Computed values

the gas-phase DI channel e⁻ + SiHF2Cl → 2e⁻ + SiHF2⁺ + Cl was studied in ωB97M-V//ωB97X-D3(BJ) (remark: not checked against measurements), where its thermochemical threshold energy at 0 K equals 13.33 eV.